DFT results

DFT (r2SCAN) predicts that ordered YGa₁.₅Al₀.₅ (space group Cm) has a resistivity times mean free path along worst axis of 22.5 ×10⁻¹⁶ Ω m².
DFT (r2SCAN) predicts that Ta₂V₃Pt (space group P6₃/mmc) has a resistivity times mean free path along worst axis of 17.6 ×10⁻¹⁶ Ω m².
DFT (r2SCAN) predicts that Sr₂CuAg₄Al₅ (space group Amm2) has a resistivity times mean free path along worst axis of 29.9 ×10⁻¹⁶ Ω m².
DFT (r2SCAN) gives Y₂Rh₃PtSi₄ (space group P4̄m2) a resistivity times mean free path along worst axis of 42.4 ×10⁻¹⁶ Ω m².
DFT (r2SCAN) gives LaPdAl₅ (space group P4/mmm) a resistivity times mean free path along worst axis of 26.3 ×10⁻¹⁶ Ω m².
DFT (r2SCAN) predicts that PuPd5 (space group Cmmm) has a resistivity times mean free path along worst axis of 24.6 ×10⁻¹⁶ Ω m² and a spin polarisation of current of -39 %.
DFT (r2SCAN) predicts that V2IrC (space group P63/mmc) has a resistivity times mean free path along worst axis of 13.9 ×10⁻¹⁶ Ω m².
DFT (r2SCAN) gives La₈RhIr₄ (space group R3̄m) a resistivity times mean free path along worst axis of 28.0 ×10⁻¹⁶ Ω m² and a spin polarisation of current of 32 %.
DFT (r2SCAN) gives MnAl₂ (space group Cmmm) a resistivity times mean free path along worst axis of 38.7 ×10⁻¹⁶ Ω m².
DFT (r2SCAN) gives Co₃Rh (space group Pmm2) a resistivity times mean free path along worst axis of 10.7 ×10⁻¹⁶ Ω m² and a spin polarisation of current of 45 %.
DFT (r2SCAN) predicts that IrPd₂Pt₆ (space group C2/m) has a resistivity times mean free path along worst axis of 5.93 ×10⁻¹⁶ Ω m² and a spin polarisation of current of 1 %.
r2SCAN+rVV10 predicts that BaMnSi (space group P4/nmm) has a resistivity times mean free path along worst axis of 825 ×10⁻¹⁶ Ω m².
DFT (r2SCAN) gives BaIrCu₂ (space group R3m) a resistivity times mean free path along worst axis of 69.1 ×10⁻¹⁶ Ω m².
DFT (r2SCAN) predicts that La₂CoPtC (space group P4/mmm) has a resistivity times mean free path along worst axis of 21.5 ×10⁻¹⁶ Ω m².
DFT (r2SCAN) predicts that MgZr2Pd3 (space group P4/mmm) has a resistivity times mean free path along worst axis of 18.2 ×10⁻¹⁶ Ω m².
DFT (r2SCAN) gives Sr2AuGe (space group P21/m) a resistivity times mean free path along worst axis of 79.5 ×10⁻¹⁶ Ω m².